Crystal, Space group, Case, Theory, Remark, Result
adsorbed WCl5 on a bare β-Ga2O3 (010) surface, -, "coverage 0.73 per nm², intact", r2SCAN+rVV10, "the surface is metastable, as it has a lower form; at best metastable, as a reacted form is lower in r2SCAN+rVV10; a bond of the surface opens", "adsorbate charge state from Bader charge analysis (net charge, electron gain negative) -0.14 e; adsorption-induced change in vacuum level, ΔE_vac -0.06 eV; magnitude of the net Hirshfeld spin moment on the adsorbate 1.00 μ_B"
GaN (P63mc) with Ca on 1.39% of the Ga sites (6.1×10²⁰ cm⁻³), -, "periodic array of neutral dopants, at the undoped r2SCAN lattice, no spin-orbit coupling", TASK on r2SCAN geometries, not checked against measurements; its carriers are neither clearly free nor bound; the valence band edge is ill-defined, "doping-induced energy shift of the lowest VBM sublevel, minority spin -0.090 eV; spectral weight of the lowest minority-spin level formed by the splitting of the top of the valence band 30 %; shift due to doping of the second-lowest minority-spin level arising from the splitting of the valence band maximum (VBM) 0.075 eV; share of the valence-band-edge spectral weight in its second-lowest split component (minority spin) 66 %"
Si dangling bond backed by three C near the nitrided SiO2/4H-SiC interface on the polar faces, -, "0.7 Å into the 4H-SiC from interface 1, the Si face, (0001), of 4H-SiC against nitrided SiO2, total charge 0, reaction: Si-H + NH3 → Si-NH2 + H2", r2SCAN + transition-state theory with a kT/h prefactor, one path at one site in one model; an end point may not be fully relaxed; not checked against measurements, "order of magnitude, log10(k/s⁻¹), of the forward rate with zero-point vibrational energy correction at 125 °C 8.0; order of magnitude, log10(k/s⁻¹), of the forward rate with zero-point vibrational energy correction at 400 °C 10.2"
rock-salt MgO, -, "Na_Mg–Ti_Mg, charge 0, spin 1/2, about Cs symmetry, nucleus: Ti with 6 O at 1.98 to 2.12 Å, part of the defect and with the most spin", r2SCAN on HSE06 geometries, -, spin density integrated over the atom's Voronoi cell 0.882 electrons
monoclinic HfO2, -, "Mg_Hf–Nb_Hf, charge -1", DFT-r2SCAN, -, Bader charge on a single Hf atom at 3.2 Å from the defect centre 2.64 e; 2-atom average of the O net atomic charge (Bader) at 3.4 Å from the defect center -1.35 e; Bader charge on a single Hf atom at 3.6 Å from the defect centre 2.63 e; Bader charge on a single O atom at 3.8 Å from the defect centre -1.33 e; Bader charge on a single O atom at 4.0 Å from the defect centre -1.35 e; 2-atom average of the Hf net atomic charge (Bader) at 4.4 Å from the defect center 2.65 e
cluster of 2 Mn atoms on α-cristobalite SiO2(101) terminated by 2.4 OSi(CH3)3 and 2.4 OH groups per square nanometer, -, "lowest form found, unreacted with the surface", r2SCAN+rVV10, this method missed its lab check; an atom lies within the surface; may include a change of the surface itself; rests on an intact structure that is metastable against reacting with the surface, "binding energy per atom relative to isolated adatoms (positive = bound) 0.32 eV; single-atom removal energy, referenced to an isolated adatom on the surface 0.64 eV"
gas-phase ion-pair formation e⁻ + ScCl2(NHtBu) → ScCl2⁻ + NHtBu⁺ (rearranged) + e⁻, -, -, B2GP-PLYP-D3(BJ)//ωB97X-D3(BJ), not checked against measurements, thermochemical reaction threshold ΔE(0 K) 7.70 eV
bare (101) surface of anatase TiO2, -, "C atom (in C3H7O; bonded to 3 H and C; one of 2 alike) of the adsorbed product of the step Ti(OiPr)4 → Ti(OiPr)3* + OiPr*, coverage 0.86 per nm²", PBEsol ΔSCF on r2SCAN+rVV10 geometries, not checked against measurements; the product may have lower forms, core-level C 1s binding-energy shift (relative to C bonded to 3 H and C in gaseous Ti(OiPr)4) 0.01 eV
"I adsorbed on clean ZrN(100), coverage 7.2 nm⁻²", -, "reaction I(g) → I(surface), 0.84 nm² cell", RPBE//r2SCAN+rVV10, not checked against measurements, "avg. reaction energy, zero to current coverage -2.21 eV"
Ru, P63/mmc, "B-C pair (interstitial B and interstitial C), 96-site supercell, 1.78 Å apart, sharing 3 host neighbours, B beside 6 Ru, C beside 6 Ru", DFT-r2SCAN, -, relaxation volume change ΔV_rel on pairing -0.8 Å3; greatest distance moved by a host atom 0.26 Å; QTAIM atomic charge q(B) 0.16 e; d_min(B-Ru) 2.04 Å; QTAIM atomic charge q(C) -0.93 e; d_min(C-Ru) 2.02 Å
non-crystalline InGaZnO4 formed by cooling at 3 kelvin per picosecond, -, "O atom (bonded to 2 In and 2 Zn; 2.76 Å from the defect) at an O vacancy (charge 0; the missing O was bonded to 2 In and 2 Zn; nearest metals In at 1.9 Å, In at 1.9 Å, Zn at 2.2 Å, Zn at 2.3 Å and Ga at 3.4 Å)", HSE06 on r2SCAN geometries, such values missed their lab check; a learned potential made the glass, ¹⁷O C_Q 2.79 MHz
uncovered (110) face of molybdenum, -, "band of the antisymmetric Mo-C stretch of C bonded to three Mo, O and W (the 3rd highest in wavenumber of 3 such; one mode per cell) at the reacting site after the step W(CO)6 → W(CO)5* + CO*, 1.1 nm² cell", r2SCAN+rVV10, such values missed their lab check in r2SCAN+rVV10; the product may have lower forms, band position (harmonic approximation) 329 cm⁻¹
"hydroxylated monoclinic ZrO2(-111), with 4.5 bridging OH per nm²", -, "surface Zr atom (bonded to 6 O, and to N of the adsorbate; 1.4 Å below the adsorbate-free surface's top heavy atom) beside intact adsorbed Hf(NMe2)4, coverage 0.75 per nm²", HSE06 ΔSCF on r2SCAN+rVV10 geometries, "its lab check passed, but had no case like this; its calibration, in a metal, may not carry over; a bond of the surface opens; less sure for a transition metal in a compound", binding energy Eb of the zirconium 3d5/2 level with respect to the vacuum level of the surface without adsorbates (calibrated to one measured line) 186.06 eV
H_Ru defect 0.2 Å beneath the CsCl-type RuSi(110) surface with mixed Ru/Si termination, -, "H sits at the side of the vacancy, whose formation is included", rev-vdW-DF2, -, height of the hydrogen atom over the uppermost atoms of the pristine surface 0.95 Å; H displacement from the ideal lattice site 2.22 Å; shortest H–Si distance 1.71 Å; shortest H–Ru distance 1.79 Å; atoms-in-molecules (AIM) charge of hydrogen -0.43 e; greatest distance moved by a host atom 0.17 Å
wurtzite GaN, P6_3mc, "B_Ga–Mg_Ga, in its lowest form at each charge", DFT-r2SCAN, not checked against measurements, "relaxation volume ΔV_rel of the 0 charge state -3.9 Å3; slope of the defect formation energy versus biaxial strain in the (001) plane (tensile positive) for charge state 0 10 meV/%; strain sensitivity of the defect formation energy under [100] uniaxial tensile stress, signed minimum over orientations (q = 0) -19 meV/%; strain derivative of the defect formation energy for uniaxial stress along [100] (tensile strain positive), charge state 0, maximum over defect orientations 37 meV/%"
MgAl2O4 spinel, Fd-3m, W on Al's site, DD-RSH-CAM, a charge may not be stable, lowest charge state that is stable -2 e